r²SCAN+D3(BJ)-ATM predicts that trigonal Te (space group No. 152) (+1.6% (0001) biaxial strain) has an energy relative to the unstrained cell of 1.157 meV/atom and a mean in-plane stress, positive in tension of 0.317 GPa. DFT-PBE predicts that InAlP₂ (space group No. 156) has a static permittivity of 11.9. PET-MAD-S 1.6 (machine-learned potential) predicts that ZrNb₃WC₅ (space group No. 160) has an energy of formation of -0.60 eV/atom. PET-OMat-S (machine-learned potential) gives MnCrF₄ (space group No. 65) a lowest optical phonon at the zone centre (negative if imaginary) of -254.6 cm⁻¹. PBEsol+SOC predicts that a sheet of SnSSe has a calculated band gap of 0.83 eV. DFT-PBEsol predicts that RuRhAl2 (space group Fm-3m) has an elastic constant C44 of 125.4 GPa, a Poisson's ratio (Hill average) of 0.255, a longitudinal speed of sound in a polycrystal of 6.888 km/s, a transverse speed of sound in a polycrystal of 3.948 km/s and an elastic Debye temperature of 554.0 K. DFT-PBE gives Ce2SnO6 (space group P-3m1) a calculated smallest direct gap of 1.853 eV. DFT-PBEsol predicts that MnFeCo₂ (space group No. 44) (+2.4% (001) biaxial strain) has a volume of 11.4 Å³/atom.